Calculations on RuPdBaSiGe (C222) (1:1 superlattice) with r²SCAN yield a mean density of states in a window of roughly ±0.4 eV centred on EF of 0.343 states/eV per atom. With HSE, we obtain for HfZrNi2Au2Si4 (P-4m2) (2 + 2 superlattice) a mean density of states in a window of roughly ±0.4 eV centred on EF of 0.266 states/eV per atom. Calculations on PtRuMo2Si2 (Pmc2_1) (1:1 superlattice) with r²SCAN yield a mean density of states in a window of roughly ±0.4 eV centred on EF of 0.700 states/eV per atom. Calculations on Ni2TiGe2 (I4/mmm) with r2SCAN-L yield a mean density of states in a window of roughly ±0.4 eV centred on EF of 0.779 states/eV per atom. With TPSS, we obtain for cubic perovskite CaNbO3 (Pm-3m) a mean density of states in a window of roughly ±0.4 eV centred on EF of 0.241 states/eV per atom. Calculations on MgMo3 (Pm-3n) with DFT-LDA yield a mean density of states in a window of roughly ±0.4 eV centred on EF of 0.838 states/eV per atom. With rev-vdW-DF2, we obtain for 1T-niobium disulfide a mean density of states in a window of roughly ±0.4 eV centred on EF of 0.513 states/eV per atom. Calculations on PdNiSi (P4/nmm) with HSE yield a mean density of states in a window of roughly ±0.4 eV centred on EF of 0.111 states/eV per atom. Calculations on NbAu3Zn2 (P4/mmm) with r²SCAN yield a mean density of states in a window of roughly ±0.4 eV centred on EF of 0.402 states/eV per atom. With WC, we obtain for Ni2Pd2GeSi (P4mm) (1 + 1 superlattice) a mean density of states in a window of roughly ±0.4 eV centred on EF of 0.475 states/eV per atom. Calculations on BiSrHg4As (R-3m) (2:2 superlattice) with MS-B86bl yield a mean density of states in a window of roughly ±0.4 eV centred on EF of 0.329 states/eV per atom. With HSE12s, we obtain for Al2Ir (Fm-3m) a mean density of states in a window of roughly ±0.4 eV centred on EF of 0.365 states/eV per atom. Calculations on Sn2Hf2S7Te (Cm) with rev-vdW-DF2 yield a mean density of states in a window of roughly ±0.4 eV centred on EF of 0.145 states/eV per atom. Calculations on InPd3 (Pm-3m) with r2SCAN+rVV10 yield a mean density of states in a window of roughly ±0.4 eV centred on EF of 0.727 states/eV per atom. With M06-SX, we obtain for PtCoMgSi2 (C2/m) (1:1 superlattice) a mean density of states in a window of roughly ±0.4 eV centred on EF of 0.257 states/eV per atom. Calculations on Ni4Co4N (I4/mmm) (1:1 superlattice) with GGA-PBEsol yield a mean density of states in a window of roughly ±0.4 eV centred on EF of 1.324 states/eV per atom, a near-EF spin polarization of -58.04 % and a largest atomic spin magnetic moment of 1.232 μB.